DFT results

interstitial C near the interface of nitrided SiO2 on the polar faces of 4H-SiC, 0.6 Å into the amorphous SiO2 from interface 2, the C face, (000-1), of 4H-SiC against nitrided SiO2, bonded to 1 C + 1 O at charge +2, bonded to 1 C + 1 O + 1 Si at charge -2 by HSE06 (remark: one site in one model; one charge is only metastable; includes a wider rearrangement of the stack; the defect moves or rebonds away from this site; this method missed its lab check) -> thermodynamic transition level ε(0/-1) relative to the 4H-SiC valence band maximum 3.18 eV, 0/-1 charge-transition level with respect to the 4H-SiC CBM, positive below it -0.05 eV, ε(0/-1) − E_VBM, a-SiO2 5.46 eV, (0/-1) charge transition level below the CBM of amorphous SiO2 2.01 eV, thermodynamic transition level ε(-1/-2) relative to the 4H-SiC valence band maximum 4.25 eV, -1/-2 charge-transition level with respect to the 4H-SiC CBM, positive below it -1.12 eV